We ran r2SCAN on Zr$_{2}$ZnIn (space group Cmmm, No. 65) and found that its average volume per atom is 20.3 Å3/atom.

When Ag$_{3}$AuTeSe (space group R3, No. 146) is calculated with PBEsol, the highest phonon frequency at q = 0 for the cell used in the calculation is 205.8 cm-1 and the ΔH$_{mix}$ relative to Ag$_{3}$AuSe$_{2}$ (R32) and Ag$_{3}$AuTe$_{2}$ (R32) is -2.054 meV/atom.

When PbSi$_{2}$Ge$_{3}$ (space group Imm2, No. 44) is calculated with PBEsol (remark: without LO-TO splitting), the top zone-centre optical mode is 389 cm-1.

When ScCu$_{2}$Ga$_{4}$ (space group R$\bar{3}$m, No. 166) is calculated with SevenNet-0 (machine-learned potential) (remark: doubtful: it relaxed to a cell whose proportions differ from the given one's by over 8%), the single-crystal elastic constant C44 is 6.21 GPa, the VRH Poisson's ratio is 0.440, the isotropic aggregate V$_{P}$ is 3.770 km s⁻¹, the shear sound speed (polycrystalline) is 1.233 km s⁻¹ and the Debye temperature (elastic) is 164.9 K.

We ran r2SCAN on FrPtF$_{6}$ (space group R$\bar{3}$m, No. 166) (biaxial ε$_{∥}$ = -1%, (0001) plane) and found that its lowest q = 0 optical phonon frequency ν$_{opt}$ (minus sign if imaginary) is 45.87 cm-1.

We ran AM05 on Mg$_{2}$HgZn$_{3}$Te$_{6}$ (space group P3m1, No. 156) and found that its theoretical smallest valence-to-conduction band gap at the same k-point is 0.520 eV.

When Co$_{2}$AgAl (space group P3m1, No. 156) is calculated with SevenNet-l3i5 (machine-learned potential), the lowest q = 0 optical phonon frequency ν$_{opt}$ (minus sign if imaginary) is 58.09 cm-1.

When La$_{2}$Cu$_{3}$Ge (space group Pmm2, No. 25) (cell parameters taken from La$_{2}$Zn$_{3}$Ge) is calculated with r2SCAN, the N(E) within ~0.2 eV of E$_{F}$ is 0.567 states/eV per atom, the polarization-averaged intraband plasma energy is 3.087 eV and the orientation-averaged ρλ product is 22.04 10⁻¹⁶ Ω m².